Simulation summary

compound	space group	method	result
Y5Ge3S	P63/mcm, #193	r2SCAN meta-GGA	computed band gap 0.00 eV
HgK4As2	R-3m, #166	r2SCAN+rVV10	bulk modulus 18 GPa
PdCoHf4	P4/mcc, #124	r2SCAN meta-GGA	heat of formation -0.34 eV atom⁻¹
RbAc2PaS6	R3	r2SCAN+rVV10	density-of-states mass of conduction electrons 31 mₑ; Nc at 300 K 4.3e+21 cm^-3; energy offset of the second conduction band from the first 0.18 eV; hole eff. mass 4.0 mₑ; mdh* 3.4 mₑ; effective valence band density of states (300 K) 1.6e+20 cm^-3